When an N atom (in C9H17N2O3Ti; bonded to 2 C and Ti; one of 2 alike) of the adsorbed product of the step O-Ti(C5H5)(NMe2)2* + O3 → O-Ti(NMe2)2(C5H5O3)* (earlier: TiCp(NMe2)3 binds at O-H and loses NMe2 as HNMe2) on α-cristobalite SiO2(101) with 4.9 single silanols per nm² (coverage 0.61 per nm²) is calculated with HSE06 ΔSCF on r2SCAN+rVV10 geometries (remark: not checked against measurements; the product may have lower forms), the core-level N 1s binding-energy shift (relative to N bonded to 2 C and Ti in gaseous TiCp(NMe2)3) is 1.02 eV.